With transition-state theory on rev-vdW-DF2//r²SCAN+rVV10, we obtain for H2 adsorbed on amorphous HfO2 with 6.7 OH per nm², carrying the product of O-H* + RuO4 → O-RuO3(OH)* (1.19 nm² cell) (remark: not checked against measurements; one patch of a glass that a learned potential made) a Arrhenius activation energy of molecular desorption (250 °C) of 0.02 eV, a log10 of the rate constant of molecular desorption in s⁻¹ (150 °C) of 12.4, a log10 of the rate constant of molecular desorption in s⁻¹ (250 °C) of 12.4, a log10 of the rate constant of molecular desorption in s⁻¹ (350 °C) of 12.5 and a log10 of the rate constant of molecular desorption in s⁻¹ (450 °C) of 12.5.

With transition-state theory on r²SCAN+rVV10, we obtain for bis(cyclopentadienyl)ruthenium adsorbed on a full inhibitor layer of 3-hexyne (bound by hexyne → C6H9* + ½ H2; 2.8 per nm²) on TiN(100) (clean surface) (1.78 nm² cell) (remark: not checked against measurements; its electronic state is in doubt; with estimated vibrations) a Arrhenius activation energy of molecular desorption (250 °C) of 0.55 eV, a log10 of the prefactor of molecular desorption in s⁻¹ (250 °C) of 16.3, a log10 of the rate constant of molecular desorption in s⁻¹ (150 °C) of 9.7, a log10 of the rate constant of molecular desorption in s⁻¹ (250 °C) of 11.0 and a log10 of the rate constant of molecular desorption in s⁻¹ (350 °C) of 11.8.

With transition-state theory on optB88-vdW//r²SCAN+rVV10, we obtain for bis(ethylcyclopentadienyl)ruthenium adsorbed on a full inhibitor layer of 1,2,4-triazole (bound by triazole → C2H3N3*; 3.8 per nm²), less one molecule per cell, on clean Ru(0001) (1.57 nm² cell) (remark: not checked against measurements; with estimated vibrations) a Arrhenius activation energy of molecular desorption (250 °C) of 1.09 eV, a log10 of the rate constant of molecular desorption in s⁻¹ (150 °C) of 5.2, a log10 of the rate constant of molecular desorption in s⁻¹ (250 °C) of 7.7 and a log10 of the rate constant of molecular desorption in s⁻¹ (350 °C) of 9.4.

With transition-state theory on optB88-vdW//r²SCAN+rVV10, we obtain for bis(diethylamino)silane adsorbed on amorphous SiO2 with 4.1 OH/nm² (1.45 nm² cell) (remark: not checked against measurements; one patch of a glass that a learned potential made; the reference surface relaxed to a lower form; the slab has a lower form) a Arrhenius activation energy of molecular desorption (250 °C) of 1.37 eV, a log10 of the rate constant of molecular desorption in s⁻¹ (150 °C) of 3.2, a log10 of the rate constant of molecular desorption in s⁻¹ (250 °C) of 6.4, a log10 of the rate constant of molecular desorption in s⁻¹ (350 °C) of 8.5 and a log10 of the rate constant of molecular desorption in s⁻¹ (450 °C) of 10.0.

With transition-state theory on HSE06-D3(BJ)//r²SCAN+rVV10, we obtain for H2O adsorbed on a full inhibitor layer of ethanol (bound by EtOH + OH* → C2H5O* + H2O; 5.4 per nm²) on amorphous Al2O3 with 7.2 OH/nm² (1.11 nm² cell) (remark: r2SCAN+rVV10 missed its lab check on layers' densities and losses; one patch of a glass that a learned potential made; the reference surface relaxed to a lower form; the slab has a lower form) a Arrhenius activation energy of molecular desorption (250 °C) of 0.63 eV, a log10 of the rate constant of molecular desorption in s⁻¹ (150 °C) of 8.6, a log10 of the rate constant of molecular desorption in s⁻¹ (250 °C) of 10.0, a log10 of the rate constant of molecular desorption in s⁻¹ (350 °C) of 11.0 and a log10 of the rate constant of molecular desorption in s⁻¹ (450 °C) of 11.7.

Calculations on triethylaluminium adsorbed on a full inhibitor layer of (dimethylamino)trimethylsilane (bound by SiMe3(NMe2) → SiC5H14N* + ½ H2; 2.0 per nm²), less one molecule per cell, on clean Mo(110) (1.54 nm² cell) with transition-state theory on rev-vdW-DF2//r²SCAN+rVV10 (remark: not checked against measurements; with estimated vibrations) yield a Arrhenius activation energy of molecular desorption (250 °C) of 2.32 eV, a log10 of the rate constant of molecular desorption in s⁻¹ (150 °C) of -7.7, a log10 of the rate constant of molecular desorption in s⁻¹ (250 °C) of -2.4 and a log10 of the rate constant of molecular desorption in s⁻¹ (350 °C) of 1.2.

Calculations on (2,4-dimethylpentadienyl)(ethylcyclopentadienyl)ruthenium adsorbed on a full inhibitor layer of acetic acid (bound by AcOH + NH2* → C2H3O2* + NH3; 4.3 per nm²), less one molecule per cell, on a-Si3N4 with an areal density of 4.3 per nm² for NH2 and 4.3 per nm² for NH (1.16 nm² cell) with transition-state theory on rev-vdW-DF2//r²SCAN+rVV10 (remark: not checked against measurements; one patch of a glass that a learned potential made; the slab has a lower form; with estimated vibrations) yield a Arrhenius activation energy of molecular desorption (250 °C) of 0.80 eV, a log10 of the rate constant of molecular desorption in s⁻¹ (150 °C) of 9.4, a log10 of the rate constant of molecular desorption in s⁻¹ (250 °C) of 11.2 and a log10 of the rate constant of molecular desorption in s⁻¹ (350 °C) of 12.4.

With transition-state theory on ωB97M-V//r²SCAN+rVV10, we obtain for Mo(CO)6 adsorbed on hydroxylated ZrO2(-111) in the monoclinic phase, with 4.5 bridging OH/nm² (1.33 nm² cell) (remark: not checked against measurements) a Arrhenius activation energy of molecular desorption (250 °C) of 0.64 eV, a log10 of the rate constant of molecular desorption in s⁻¹ (150 °C) of 9.3, a log10 of the rate constant of molecular desorption in s⁻¹ (250 °C) of 10.8, a log10 of the rate constant of molecular desorption in s⁻¹ (350 °C) of 11.8 and a log10 of the rate constant of molecular desorption in s⁻¹ (450 °C) of 12.5.

With transition-state theory on optB88-vdW//r²SCAN+rVV10, we obtain for phenol adsorbed on clean W(110) (1.13 nm² cell) (remark: not checked against measurements) a Arrhenius activation energy of molecular desorption (250 °C) of 2.43 eV, a log10 of the rate constant of molecular desorption in s⁻¹ (150 °C) of -10.0, a log10 of the rate constant of molecular desorption in s⁻¹ (250 °C) of -4.4, a log10 of the rate constant of molecular desorption in s⁻¹ (350 °C) of -0.7 and a log10 of the rate constant of molecular desorption in s⁻¹ (450 °C) of 2.0.

With transition-state theory on optB88-vdW//r²SCAN+rVV10, we obtain for tetrakis(tert-butoxo)hafnium adsorbed on Cu2O(100) with 5.6×10¹⁴ cm⁻² bridging OH (copper native oxide model) (1.43 nm² cell) (remark: not checked against measurements; crowded by its periodic images; includes a rearrangement of the surface) a Arrhenius activation energy of molecular desorption (250 °C) of 1.39 eV, a log10 of the rate constant of molecular desorption in s⁻¹ (150 °C) of 6.6, a log10 of the rate constant of molecular desorption in s⁻¹ (250 °C) of 9.8 and a log10 of the rate constant of molecular desorption in s⁻¹ (350 °C) of 11.9.

With transition-state theory on r²SCAN+rVV10, we obtain for RuO4 adsorbed on Si(100) (2×1) reconstructed surface with every dimer atom capped by one H (1.18 nm² cell) (remark: not checked against measurements; a lower, reacted state exists; an electron probably moves on adsorption) a Arrhenius activation energy of molecular desorption (250 °C) of 0.25 eV, a log10 of the prefactor of molecular desorption in s⁻¹ (250 °C) of 15.1, a log10 of the rate constant of molecular desorption in s⁻¹ (150 °C) of 12.2 and a log10 of the rate constant of molecular desorption in s⁻¹ (250 °C) of 12.8.

With transition-state theory on rev-vdW-DF2//r²SCAN+rVV10, we obtain for HfCl4 adsorbed on a full inhibitor layer of (dimethylamino)trimethylsilane (bound by SiMe3(NMe2) → SiC5H14N* + ½ H2; 2.0 per nm²) on clean Cu(100) (1.01 nm² cell) (remark: not checked against measurements; it binds more strongly between the inhibitors; rates may be too high at low temperature; with estimated vibrations) a Arrhenius activation energy of molecular desorption (250 °C) of 0.64 eV, a log10 of the rate constant of molecular desorption in s⁻¹ (150 °C) of 8.3, a log10 of the rate constant of molecular desorption in s⁻¹ (250 °C) of 9.8 and a log10 of the rate constant of molecular desorption in s⁻¹ (350 °C) of 10.7.

Calculations on tricarbonyl(trimethylenemethane)ruthenium adsorbed on a full inhibitor layer of bis(dimethylamino)dimethylsilane (bound by SiMe2(NMe2)2 → SiC6H17N2* + ½ H2; 1.2 per nm²), less one molecule per cell, on clean Pt(111) (1.67 nm² cell) with transition-state theory on optB88-vdW//r²SCAN+rVV10 (remark: not checked against measurements; with estimated vibrations) yield a Arrhenius activation energy of molecular desorption (250 °C) of 3.42 eV, a log10 of the rate constant of molecular desorption in s⁻¹ (150 °C) of -21.8, a log10 of the rate constant of molecular desorption in s⁻¹ (250 °C) of -14.0 and a log10 of the rate constant of molecular desorption in s⁻¹ (350 °C) of -8.8.

With transition-state theory on HSE06-D3(BJ)//r²SCAN+rVV10, we obtain for bis(ethylcyclopentadienyl)ruthenium adsorbed on a full inhibitor layer of butylphosphonic acid (bound by BuPO3H2 + OH* → PC4H10O3* + H2O; 1.4 per nm²), less one molecule per cell, on amorphous WO3 surface bearing 4.1 OH groups per square nanometer, a model of the native oxide on W metal (1.46 nm² cell) (remark: not checked against measurements; one patch of a glass that a learned potential made; with estimated vibrations) a Arrhenius activation energy of molecular desorption (250 °C) of 1.38 eV, a log10 of the rate constant of molecular desorption in s⁻¹ (150 °C) of 1.8, a log10 of the rate constant of molecular desorption in s⁻¹ (250 °C) of 5.0 and a log10 of the rate constant of molecular desorption in s⁻¹ (350 °C) of 7.1.